ZnAu₂IrSc₄ [R-3m]
functional: DFT-r2SCAN
per-atom electron population of the occupied Zn(3d) states: 9.9
mean energy of the filled zinc 3d states measured from the Fermi level: -7.34 eV